Computed values

* Al$_{3}$As$_{2}$P (space group No. 119), neutral H interstitial defect, 30-atom cell, from the pure elements: r2SCAN formation energy E$_{f}$ 2.07 eV
* CHf$_{3}$N$_{5}$Zr$_{3}$ (space group No. 25), neutral N-site vacancy (site 5 of 5), 24-atom cell, from the pure elements: optB88-vdW (remark: doubtful: it includes the strain energy of another functional's geometry) formation energy E$_{f}$ 3.85 eV
* InO$_{6}$Sr$_{2}$Ta (space group No. 12), neutral Li interstitial defect, 30-atom cell, from the pure elements: PBEsol formation energy E$_{f}$ 2.17 eV
* Hf3ZrSe6Te2 (space group P2/m), neutral Hf-on-Te antisite, 24-atom cell, from the pure elements: rVV10 formation energy E$_{f}$ 3.09 eV
* B$_{6}$NbSc$_{2}$ (space group No. 191), neutral Sc-site vacancy, 27-atom cell, from the pure elements: r2SCAN formation energy E$_{f}$ 5.23 eV
* HfO$_{8}$Sn$_{3}$ (space group No. 3), neutral Cu interstitial defect, 24-atom cell, from the pure elements: PBEsol formation energy E$_{f}$ 3.66 eV
* BBiS$_{4}$Sr (space group No. 2), neutral H interstitial defect, 28-atom cell, from the pure elements: MACE-MPA-0 (machine-learned potential) formation energy E$_{f}$ 0.67 eV
* HfSe$_{2}$Te$_{2}$Zr (space group No. 156), neutral Zr-site vacancy (site 1 of 2), 48-atom cell, from the pure elements: rVV10 (remark: doubtful: the cell, or its vacuum, may be too small for this result) formation energy E$_{f}$ 4.60 eV
* CaPd$_{2}$Sn (space group No. 194), neutral Ca self-interstitial, 32-atom cell, from the pure elements: PBEsol formation energy E$_{f}$ 0.23 eV
* I$_{4}$MgV, neutral I-site vacancy (next to 2 Mg and 1 V) in a sheet, 36-atom cell, from the pure elements: r2SCAN+D3(BJ) (remark: doubtful: it includes the strain energy of another functional's geometry) formation energy E$_{f}$ 3.66 eV
* CsRhSe$_{2}$ (space group No. 160), neutral Cs-site vacancy, 28-atom cell, from the pure elements: WC (remark: doubtful: it includes the strain energy of another functional's geometry) formation energy E$_{f}$ 1.72 eV
* HfZr2B6 (space group P-31m), neutral Zr vacancy, 27-atom cell, from the pure elements: PBEsol formation energy E$_{f}$ 6.10 eV
* C$_{3}$Ge$_{2}$Si$_{3}$ (space group No. 38), neutral Si-site vacancy (3-fold site), 32-atom cell, from the pure elements: r2SCAN (remark: doubtful: it includes the strain energy of another functional's geometry) formation energy E$_{f}$ -0.55 eV
* Mo$_{5}$Ta$_{3}$ (space group No. 229), neutral Ta-on-Mo antisite defect (next to 8 Mo), 32-atom cell, Mo-rich: PBEsol formation energy E$_{f}$ 0.04 eV
* Al$_{5}$In$_{3}$P$_{6}$Sb$_{2}$ (space group No. 8), neutral Al-site vacancy (site 5 of 5), 48-atom cell, from the pure elements: PET-OMAD-S (machine-learned potential) formation energy E$_{f}$ 4.49 eV
* O$_{4}$TiV (space group No. 26), neutral O-site vacancy (next to 2 Ti and 1 V), 24-atom cell, from the pure elements: r2SCAN formation energy E$_{f}$ 4.96 eV
* Sr3Ag2Fe2O5S2 (space group I4/mmm), neutral O vacancy (site 2 of 2), 28-atom cell, from the pure elements: WC (remark: not the ground state; doubtful: it includes the strain energy of another functional's geometry) formation energy E$_{f}$ 3.79 eV
* Ba$_{3}$NaO$_{9}$Ta$_{2}$ (space group No. 164), neutral O-site vacancy (next to 1 Ta), 45-atom cell, from the pure elements: vdW-DF-cx (remark: doubtful: it includes the strain energy of another functional's geometry) formation energy E$_{f}$ -0.15 eV
* BaInP (space group P4/nmm), neutral In-on-Ba antisite, 24-atom cell, from the pure elements: r2SCAN+D3(BJ) (remark: doubtful: it includes the strain energy of another functional's geometry) formation energy E$_{f}$ 3.31 eV
* CGeSi$_{2}$ (space group No. 8), neutral Si-site vacancy (site 8 of 8), 48-atom cell, from the pure elements: PET-OMat-S (machine-learned potential) formation energy E$_{f}$ -0.55 eV
* N$_{6}$Ta$_{3}$TiW$_{2}$ (space group No. 156), neutral W-site vacancy (site 1 of 2), 48-atom cell, from the pure elements: r2SCAN formation energy E$_{f}$ -1.99 eV
* Cu$_{2}$Sb$_{2}$SnSr (space group No. 164), neutral Cu-site vacancy, 24-atom cell, from the pure elements: r2SCAN+SOC (remark: doubtful: it includes the strain energy of another functional's geometry) formation energy E$_{f}$ 0.01 eV
* SrCa3Zn (space group Cm), neutral Zn-on-Sr antisite (12-fold site), 30-atom cell, from the pure elements: r2SCAN formation energy E$_{f}$ 0.67 eV
* AsGa$_{5}$InP$_{5}$ (space group No. 8), neutral P-on-Ga antisite defect (site 2 of 5), 36-atom cell, from the pure elements: r2SCAN+rVV10 formation energy E$_{f}$ 2.55 eV